DFT results

formula, space group, case, functional, remark, result
hexagonal RuCrCN, P-6m2, -, PET-OMat-S (machine-learned potential), -, E_form 0.2 eV per atom
Ti2Pt2SiGe, P-4m2, -, r2SCAN, doubtful, electron effective mass 0.58 m0
MoS2, -, sheet, RPBE, -, lowest Γ-point phonon frequency excluding acoustic modes (imaginary reported as negative) 269.9 cm⁻¹
orthorhombic Pb2SnHfS6, Amm2, constrained to the Pb2SnTiS6 lattice, PBEsol, -, nearest-neighbor distance averaged over all atoms 2.463 Å; average distance from the Hf site to its 4 nearest neighbors 2.380 Å
GeSi11, Pmm2, +1% uniaxial strain along [010], LDA, -, hole effective mass (harmonic mean over directions) 0.212 m0; total energy per atom referenced to zero strain 0.976 meV atom⁻¹; uniaxial normal stress (compression negative) 1.567 GPa
C5Si, P3m1, -, r2SCAN, -, density 3.371 g/cc; nearest-neighbor distance averaged over all atoms 1.589 Å; cell length a 2.726 Å; unit-cell edge length c 6.744 Å; average distance from the C site to its 4 nearest neighbors 1.657 Å
rhombohedral Sn4As3, R-3m, "under uniaxial strain of +3.6% in the [1-100] direction, other dimensions fixed", PET-MAD-S 1.6 (machine-learned potential), -, total energy per atom referenced to zero strain 8.870 meV atom⁻¹; uniaxial normal stress (compression negative) 3.076 GPa
perovskite BaSnO3, -, initial space group: Pm-3m, PBE, -, E_form -2.2 eV per atom